Crystal, Case, Method, Remark, Initial-state O 1s core-level binding energy shift relative to the O average in the defect-free film [eV], "O 1s BE shift (initial state only, same atom, defective minus pristine) [eV]"
InGaZnO4 with an amorphous structure, "O atom (bonded to 1 In and 3 Zn; 3.14 Å from the defect) at interstitial H (charge -1; as a hydroxyl; nearest metals Zn at 2.5 Å, Zn at 2.5 Å, Ga at 2.7 Å, In at 2.9 Å and Ga at 3.0 Å)", r2SCAN, "not checked against measurements; a learned potential made the glass; it may ionize in a larger cell; metals trap two of the electrons, and in HSE06 such forms are almost never as stable as charge +1; without the cell's charged background, about 0.2 eV higher per unit of positive charge; with the core hole its sign may differ", -0.36, 0.31